{"formula": "LaYCu2O4", "sg": "P-3m1", "xc": "SevenNet-0 (machine-learned potential)", "energy of formation [eV/atom]": -2.37}
{"formula": "half-Heusler TiRhBi", "xc": "MS2", "energy of formation [eV/atom]": -0.58}
{"formula": "HfSn2Se6", "sg": "C2/m", "xc": "r2SCAN+rVV10", "energy of formation [eV/atom]": -0.77}
{"formula": "orthorhombic K₂SiAs₂", "sg": "Ibam, no. 72", "xc": "r2SCAN+D3(BJ)", "remark": "doubtful: it includes the strain energy of another functional's geometry", "energy of formation [eV/atom]": -0.59}
{"formula": "orthorhombic Li₂AgF₃", "sg": "Immm, no. 71", "xc": "PET-MAD-S 1.6 (machine-learned potential)", "energy of formation [eV/atom]": -2.42}
{"formula": "tetragonal Al₃Au₂Zn", "sg": "P4/mmm, no. 123", "xc": "PET-OMAD-S (machine-learned potential)", "energy of formation [eV/atom]": -0.20}
{"formula": "orthorhombic Ta₃Nb₃MoW₂Mn₃", "sg": "Imm2, no. 44", "xc": "r2SCAN meta-GGA", "energy of formation [eV/atom]": 0.00}
{"formula": "tetragonal Ti₂PtPdCu₂Al₂", "sg": "P4̄m2, no. 115", "xc": "DFT-LDA", "remark": "doubtful: it includes the strain energy of another functional's geometry", "energy of formation [eV/atom]": -0.67}
{"formula": "monoclinic K₂Mg₂AsP", "sg": "P2₁/m, no. 11", "case": "superlattice period 2 + 2", "xc": "r2SCAN meta-GGA", "energy of formation [eV/atom]": -0.83}
{"formula": "orthorhombic CsKAgAs", "sg": "Ama2, no. 40", "xc": "r2SCAN meta-GGA", "energy of formation [eV/atom]": -0.47}
{"formula": "GaAl6Sb3As4", "sg": "C2/m", "xc": "DFT-LDA", "remark": "doubtful: it includes the strain energy of another functional's geometry", "energy of formation [eV/atom]": -0.11}
{"formula": "tetragonal TaTi₂Ru₃", "sg": "P4/mmm, no. 123", "xc": "RPA@r2SCAN", "energy of formation [eV/atom]": -0.63}